Calculated properties

SiOₓ glass (x = 1.75, simulated as Si40O70), reaction Si-Si + H2 → Si-H + H-Si of one molecule with one Si-Si bond, at a 2.35 Å bond chosen as representative, where the Si under attack is bound to 3 O and 1 Si and the departing Si to 3 O and 1 Si, the latter's back bonds at 105°, 112° and 116° to the bond by PBE0-D3(BJ) on r2SCAN+rVV10 geometries (remark: not checked against measurements; the glass is a bond-switching model) -> pre-reaction complex (PRC) formation energy from the free gas molecule and the empty glass host -0.13 eV